Calculated properties

Al2CuMg (space group Cmcm), r2SCAN structure, axes a < c < b
functional: PBEsol + Boltzmann transport with a constant mean free path
remark: the same calculation in r2SCAN missed its lab check
apparent carrier density from the size of the mean Hall coefficient at 295 K: 2.10 ×10²² cm⁻³
Hall mobility at 295 K per nm of mean free path: 2.46 cm²/(V s)

atomic chlorine on bromine-terminated silicon (100) (2×1) with one bromine per dimer atom, θ = 0.85 nm⁻²
functional: r2SCAN+rVV10
net Bader charge on the adsorbate: -0.75 e
vacuum level shift on adsorption: 0.11 eV
magnitude of the adsorbate's Hirshfeld spin moment: 0.06 μB

amorphous InGaZnO4, Zn atom (bonded to 4 O; 3.28 Å from the defect) at interstitial H (charge -1; as H on metal; nearest metals In at 1.9 Å, In at 2.0 Å, Zn at 3.3 Å, Zn at 3.3 Å and Ga at 3.3 Å)
functional: HSE06 on r2SCAN geometries
remark: such values missed their lab check; a learned potential made the glass; usually not the lowest form at this charge; the sign means little, as η is near 1
quadrupole coupling C_Q of ⁶⁷Zn: -9.2 MHz

amorphous multicomponent oxide with In, Ga and Zn cations in a mole ratio of 2:1:1, In atom (bonded to 6 O at 2.12 to 2.24 Å), defect-free quenched configuration #1
functional: LAK on r2SCAN geometries
remark: such values missed their lab check, which had only other elements; a learned potential made the glass
quadrupole coupling C_Q of ¹¹⁵In: 120 MHz

amorphous Ga-Zn-O with Ga:Zn = 2:1, O atom (bonded to 3 Ga and 1 Zn; to 3 Ga without the defect; 2.45 Å from the defect) at interstitial H (charge -1; as H on metal; nearest metals Ga at 1.7 Å, Ga at 1.8 Å, Ga at 3.2 Å, Ga at 3.3 Å and Ga at 3.6 Å)
functional: HSE06 on r2SCAN geometries
remark: such values missed their lab check; a learned potential made the glass; usually not the lowest form at this charge; includes a lasting rearrangement of the glass
quadrupole coupling C_Q of ¹⁷O: -2.59 MHz

bare rutile TiO2(110), reaction Ti(acac)2* + Hacac(g) → Ti(acac)3* + H* (on O) at a top Ti atom (originally bonded to 5 O), 1.15 nm² cell
functional: r2SCAN+rVV10
remark: not checked against measurements; a state may be metastable; crowded by its periodic images; sensitive to the slab's thickness
reaction energy of the ligand's uptake: -1.25 eV

gaseous NbF4(NCO), name: tetrafluoro(isocyanato)niobium
functional: ωB97M-V//ωB97X-D3(BJ)
remark: not checked against measurements
vertical ionization energy: 12.26 eV
adiabatic ionization energy: 10.73 eV
vertical electron affinity: 1.67 eV
adiabatic electron affinity: 2.45 eV
anion vertical detachment energy: 3.12 eV

free pair of neutral cobalt and arsenic atoms, lowest potential curve found, separated-atom asymptote set to zero
functional: scalar-relativistic PBE0
remark: not checked against measurements
interaction energy (1.2 Å apart): 36.33 eV
interaction energy (1.3 Å apart): 21.94 eV
interaction energy (1.4 Å apart): 12.91 eV
interaction energy (1.5 Å apart): 7.281 eV
interaction energy (1.6 Å apart): 3.573 eV
interaction energy (1.8 Å apart): -0.184 eV

gas-phase dissociative electron attachment e⁻ + ZnMe(CF3) → Zn(CF3)⁻ + CH3
functional: PBE0-D3(BJ)//ωB97X-D3(BJ)
remark: not checked against measurements
thermochemical threshold energy at 0 K: 1.41 eV

interstitial H in amorphous In-Ga-Zn oxide (In:Ga:Zn = 3:2:1), 174-atom sample no. 6, Fermi level at the conduction band minimum, against ½H2
functional: r2SCAN meta-GGA
remark: a learned potential made the glass; not checked against measurements; the trap may ionise in a larger cell
formation energy at the most stable site (charge -1, as a hydroxyl beside two trapped electrons): 0.35 eV

splitting of adsorbed MoF into molybdenum and fluorine adatoms on the (110) face of molybdenum already covered with 8.9 carbon atoms per square nanometer, slab cell with a surface area of 1.12 nm²
functional: harmonic transition-state theory on r2SCAN+rVV10//rev-vdW-DF2
remark: the same calculation in rev-vdW-DF2 missed its lab check on clean surfaces' barriers; the surface itself rearranges; the layer rearranges into a higher form than its reference, and a lower one may exist; the layer has a lower arrangement that the search missed; the barrier may be too high, as the path starts above the reactants' lowest state; may include a further rebuilding of the surface; the barrier may be too low, as DFT didn't follow the whole path
log10 of the forward rate constant in s⁻¹ (200 °C): 0.8
log10 of the forward rate constant in s⁻¹ (300 °C): 2.8
log10 of the forward rate constant in s⁻¹ (400 °C): 4.2

gas-phase reaction PtO → Pt + O
functional: ωB97M-V//PBE0-D3(BJ)
remark: not checked against measurements; spin-orbit coupling is treated only roughly; a ground state's spin is unsure
reaction enthalpy at 298 K: 324.6 kJ/mol

one Zn atom on a substrate-free 1T-ZrS2 single layer with an isolated S vacancy in the upper atomic plane of S, at the site where it settles coming from above
functional: r2SCAN+rVV10
remark: this method missed its lab check
height above the sheet's mid-plane: 1.79 Å

pristine C54 TiSi2(001), C atom (bonded to H and 2 C; one of 5 alike) of intact adsorbed aniline, θ = 0.64 nm⁻²
functional: PBEsol ΔSCF on r2SCAN+rVV10 geometries
remark: not checked against measurements; the thin slab distorts; the surface is metastable, as it has a lower form; a bond of the surface opens
core-level C 1s binding-energy shift (relative to C bonded to H and 2 C in gaseous aniline, 1.39 and 1.40 Å from its heavy neighbours, after adding the adsorbate-free surface's work function): -1.36 eV

gas-phase reaction MoOCl4 + H2O → MoOCl3(OH) + HCl
functional: CCSD(T)//PBE0-D3(BJ)
remark: not checked against measurements
reaction enthalpy at 298 K: 4.8 kJ/mol

beta-SiC, nitrogen–vacancy complex (N_C–V_C), 3C polytype, charge 0, spin 1/2, about Cs symmetry, nucleus: Si with 2 C at 2.01 to 2.02 Å and 3 Si at 2.37 to 2.64 Å, 2.63 Å from the atom with the most spin
functional: HSE06 hybrid DFT
remark: the isotropic part lacks core polarization
principal ²⁹Si hyperfine value (smallest in size): 78.7 MHz
principal ²⁹Si hyperfine value (middle in size): 97.2 MHz
principal ²⁹Si hyperfine value (largest in size): 107 MHz